| Compound | Case | Theory | Remark | Result |
|---|---|---|---|---|
| surface step Ru(CH2C(CH)CH2)(C6H6)* → Ru(C6H6)* + CH2C(CH)CH2* on the Ru(0001) surface | - | harmonic transition-state theory on RPBE//rev-vdW-DF2 | - | log10 of the rate constant of the forward reaction in s⁻¹ at 200 °C 10.0; log10 of the rate constant of the forward reaction in s⁻¹ at 300 °C 10.5; log10 of the rate constant of the forward reaction in s⁻¹ at 400 °C 10.9; log10 of the backward rate constant in site⁻¹ s⁻¹ at 300 °C and unit coverages 8.6 |
| the reaction CH2C* + O* → CHC* + OH* on W(110) | - | harmonic transition-state theory on rev-vdW-DF2 | this method missed its lab check on barriers; a lower path, on which other bonds change too, may exist | log10 of the forward rate constant in site⁻¹ s⁻¹ at 200 °C and unit coverages -2.0; log10 of the forward rate constant in site⁻¹ s⁻¹ at 300 °C and unit coverages 0.6; log10 of the forward rate constant in site⁻¹ s⁻¹ at 400 °C and unit coverages 2.5; log10 of the backward rate constant in site⁻¹ s⁻¹ at 300 °C and unit coverages 2.4 |
| the reaction TaCp(CO)* → Ta(Cp)* + CO* on Al-terminated Al3Ta(110) | - | harmonic transition-state theory on rev-vdW-DF2 | this method missed its lab check on barriers; a much lower path may exist; an earlier saddle may be higher | log10 of the rate constant of the forward reaction in s⁻¹ at 200 °C -4.4; log10 of the rate constant of the forward reaction in s⁻¹ at 300 °C -1.3; log10 of the rate constant of the forward reaction in s⁻¹ at 400 °C 0.9; log10 of the backward rate constant in site⁻¹ s⁻¹ at 300 °C and unit coverages 7.6 |
| reaction Al(dmap)I* → Al(dmap)* + I* on Al-terminated θ-CuAl2(001) | dmap: 1-dimethylamino-2-propoxide | harmonic transition-state theory on rev-vdW-DF2 | this method missed its lab check on barriers | log10 of the rate constant of the forward reaction in s⁻¹ at 200 °C 9.4; log10 of the rate constant of the forward reaction in s⁻¹ at 300 °C 9.9; log10 of the rate constant of the forward reaction in s⁻¹ at 400 °C 10.3 |
| bond scission of adsorbed CH2CHCC that gives CHCHCC* and H* on molybdenum (110) | - | harmonic transition-state theory on rev-vdW-DF2 | this method missed its lab check on barriers | log10 of the rate constant of the forward reaction in s⁻¹ at 200 °C 9.0; log10 of the rate constant of the forward reaction in s⁻¹ at 300 °C 9.8; log10 of the rate constant of the forward reaction in s⁻¹ at 400 °C 10.3; log10 of the backward rate constant in site⁻¹ s⁻¹ at 300 °C and unit coverages 5.9 |
| elementary step Mo(HCl)(NH)Cl* → Mo(NH)Cl* + HCl* on the Mo/N termination of β-Mo2N(001) | - | harmonic transition-state theory on RPBE//rev-vdW-DF2 | only an estimate, as no saddle converged | log10 of the rate constant of the forward reaction in s⁻¹ at 200 °C 13.0; log10 of the rate constant of the forward reaction in s⁻¹ at 300 °C 13.1; log10 of the rate constant of the forward reaction in s⁻¹ at 400 °C 13.1; log10 of the backward rate constant in site⁻¹ s⁻¹ at 300 °C and unit coverages 12.9 |
| bond scission of adsorbed CH4 that gives CH3* and H* on platinum (111) | - | harmonic transition-state theory on optB88-vdW//rev-vdW-DF2 | the same calculation in rev-vdW-DF2 missed its lab check on barriers | log10 of the rate constant of the forward reaction in s⁻¹ at 200 °C 4.1; log10 of the rate constant of the forward reaction in s⁻¹ at 300 °C 5.3; log10 of the rate constant of the forward reaction in s⁻¹ at 400 °C 6.2; log10 of the backward rate constant in site⁻¹ s⁻¹ at 300 °C and unit coverages 6.1; log10 of the reaction probability per gas-surface collision at 300 °C -5.8 |
| reaction cyclo[CCCHCHCH]* → CHCHCHCC* on Al-terminated RuAl(100) precovered with 5.6 Cl per nm² | 1.07 nm² cell | harmonic transition-state theory on RPBE//rev-vdW-DF2 | the layer rearranges into a higher form than its reference, and a lower one may exist; the search may have missed a lower arrangement of the layer | log10 of the rate constant of the forward reaction in s⁻¹ at 200 °C -2.8; log10 of the rate constant of the forward reaction in s⁻¹ at 300 °C 0.1; log10 of the rate constant of the forward reaction in s⁻¹ at 400 °C 2.1 |
| elementary step *PH → *H + *P on the Si-terminated tetragonal MoSi2(112) surface | - | harmonic transition-state theory on rev-vdW-DF2 | this method missed its lab check on barriers; the surface itself rearranges; the barrier may be too low, as DFT didn't follow the whole path | log10 of the rate constant of the forward reaction in s⁻¹ at 200 °C 11.7; log10 of the rate constant of the forward reaction in s⁻¹ at 300 °C 11.9; log10 of the rate constant of the forward reaction in s⁻¹ at 400 °C 12.0; log10 of the backward rate constant in site⁻¹ s⁻¹ at 300 °C and unit coverages 5.2 |
| the reaction SiClI* → SiI* + Cl* on Si-terminated TiSi(210) (axes b < c < a) | - | harmonic transition-state theory on rev-vdW-DF2 | this method missed its lab check on barriers | log10 of the rate constant of the forward reaction in s⁻¹ at 200 °C 10.8; log10 of the rate constant of the forward reaction in s⁻¹ at 300 °C 11.2; log10 of the rate constant of the forward reaction in s⁻¹ at 400 °C 11.4; log10 of the backward rate constant in site⁻¹ s⁻¹ at 300 °C and unit coverages 11.3 |
| the reaction TaCl5* + Si* → TaCl4* + SiCl* on Si-terminated TaSi2(10-12) | - | harmonic transition-state theory on r²SCAN+rVV10//rev-vdW-DF2 | the same calculation in rev-vdW-DF2 missed its lab check on barriers; the barrier may be far too high, as the path may not begin at the reactant's lowest pose | log10 of the forward rate constant in site⁻¹ s⁻¹ at 200 °C and unit coverages 1.6; log10 of the forward rate constant in site⁻¹ s⁻¹ at 300 °C and unit coverages 3.7; log10 of the forward rate constant in site⁻¹ s⁻¹ at 400 °C and unit coverages 5.2; log10 of the backward rate constant in site⁻¹ s⁻¹ at 300 °C and unit coverages -0.8 |
| the reaction Ta(NH3)I3* → Ta(NH3)I2* + I* on N-terminated ε-TaN(10-11) | - | harmonic transition-state theory on optB88-vdW//rev-vdW-DF2 | the same calculation in rev-vdW-DF2 missed its lab check on barriers; the saddle has no imaginary mode on a rigid slab | log10 of the rate constant of the forward reaction in s⁻¹ at 200 °C 11.9; log10 of the rate constant of the forward reaction in s⁻¹ at 300 °C 12.0; log10 of the rate constant of the forward reaction in s⁻¹ at 400 °C 12.0; log10 of the backward rate constant in site⁻¹ s⁻¹ at 300 °C and unit coverages 5.8 |